We ran DFT-r2SCAN on LaMnCoSi2 [P4/nmm] and found that its volume per atom is 17.3 Å³/atom. We ran DFT-r2SCAN on TiSrTeO5 [Pc, monoclinic] and found that its ΔEf is -2.52 eV/atom. When Bi3S5 [P-1, triclinic] is calculated with r²SCAN+rVV10, the theoretical density is 6.52 g cm⁻³, the formation energy ΔEcp relative to the most competing phases is 14 meV per atom and the cohesive energy is 3.29 eV/atom. When Fe3NiO5F [C2, monoclinic] is calculated with r²SCAN+U, the bulk modulus K is 192 GPa.